Simulation summary

Task: estimate the r2SCAN meta-GGA result for Ba₂BiAlO₆ (P2₁/m, monoclinic).
Answer: density 5.72 g/cm³, energy above competing phases 108 meV/atom and cohesive energy 5.07 eV/atom

Task: estimate the HSE06 hybrid DFT result for Nb7Mo4ReO32 (P1).
Answer: computed band gap with spin-orbit coupling 1.15 eV, density 4.71 g/cm³ and energy above competing phases 27 meV/atom

Task: estimate the r2SCAN+rVV10 result for the (0 1 0) surface of CsKAgNbS₄ (C2/c, monoclinic) (against: InP).
Answer: semilocal ionisation energy 4.63 eV and semilocal electron affinity 2.16 eV

Q: What does the study of a defect (r2SCAN+rVV10, against HSE06's band edges) give for the Hᵢ defect in half-Heusler TiPtSn?
A: The defect's formation energy in mid-gap, under the growth that favours it is 1.62 eV.

Q: What does r2SCAN meta-GGA give for TaW₂Pd (P4₂/mmc, tetragonal)?
A: The density is 16.91 g/cm³, the energy above competing phases is 344 meV/atom, the cohesive energy is 6.88 eV/atom and the states at Fermi level is 1.08 per eV per atom.

Q: What does BEEF-vdW give for Ba₂Pd₉Hg (P6̄m2, hexagonal)?
A: The formation energy is -0.40 eV per atom.

Q: What does HSE06 hybrid DFT give for CsSe₃S₃ (P1̄, triclinic)?
A: The computed band gap is 2.01 eV.

Q: What does r2SCAN+rVV10 give for CsCu3S2 (P-3m1)?
A: The shear modulus is 10 GPa and the Young's modulus is 27 GPa.

Task: estimate the r2SCAN+rVV10 result for RaPb₂TeSe₂ (P3̄m1, trigonal).
Answer: volume 34.0 Å³ per atom

Task: estimate the rev-vdW-DF2 result for TiNbAu (P4/nmm, tetragonal).
Answer: density 10.92 g/cm³, energy above competing phases 0 meV/atom and states at Fermi level 0.94 per eV per atom

Q: What does r2SCAN meta-GGA give for the (0001) surface of δ-WN (P-6m2) (remark: on (0001), O next to W, H to N and W)?
A: The barrier to splitting adsorbed H2O in r2SCAN is 0.28 eV and the transition-state energy for splitting H2O in r2SCAN is -0.3 eV.

Q: What does r2SCAN+rVV10 give for the (1 1 0) surface of RaSn₂Se₅ (Pbam, orthorhombic) (remark: may be polar)?
A: The surface energy is 0.50 J/m².

Task: estimate the r2SCAN meta-GGA result for Ag₆GaGe (P6̄m2, hexagonal).
Answer: computed band gap 0.00 eV

Task: estimate the r2SCAN meta-GGA result for SrPb₂Ir₃O₁₁ (Pn3̄, cubic).
Answer: density 9.55 g/cm³, energy above competing phases 63 meV/atom, cohesive energy 4.76 eV/atom and states at Fermi level 0.43 per eV per atom

Task: estimate the r2SCAN+rVV10 result for CdZn₁₅ (P6̄m2, hexagonal).
Answer: bulk modulus 77 GPa

Task: estimate the r2SCAN meta-GGA result for Ba₂Gd₂Co₆Si₆I (I4/mmm, tetragonal).
Answer: magnetic moment 0.00 μB per atom

Task: estimate the r2SCAN meta-GGA result for the (301) surface of NiCu4Zn4 (I4/mmm) (slab: large).
Answer: adsorption energy of H by r2SCAN -0.38 eV, adsorption energy of S by r2SCAN -1.39 eV and adsorption energy of H less that of S by r2SCAN 1.01 eV

Q: What does r2SCAN meta-GGA give for TaMnCo2Sb2 (I-42d)?
A: The bulk modulus is 147 GPa.

Task: estimate the r2SCAN meta-GGA result for Al4SiO8 (C2/m).
Answer: density 3.55 g/cm³, energy above competing phases 61 meV/atom and cohesive energy 6.40 eV/atom
In experiments on Al4SiO8 (2:1 mullite, Pbam), the density is 3.125 g/cm³ (298 K, X-ray diffraction).

Q: What does r2SCAN+rVV10 give for AlSi3C3NF (P-3m1)?
A: The computed band gap is 1.17 eV.

Q: What does r2SCAN meta-GGA give for ScHfCuAl₃ (R3̄m, rhombohedral)?
A: The mean energy of a set of vacancies is 1.94 eV.

Q: What does r2SCAN meta-GGA give for Cd₁₅SnTe₁₆ (I4̄3m, cubic)?
A: The formation energy is -0.52 eV per atom.

Q: What does HSE06 hybrid DFT give for BaSrLaAlO₅ (Fmmm, orthorhombic)?
A: The computed least direct gap is 5.00 eV, the density is 5.84 g/cm³ and the energy above competing phases is 8 meV/atom.

Task: estimate the r2SCAN meta-GGA result for BeB₁₂H₁₂ (P4₂/m, tetragonal).
Answer: hole self-trapping energy 0.24 eV and depth of the self-trapped hole's level 1.11 eV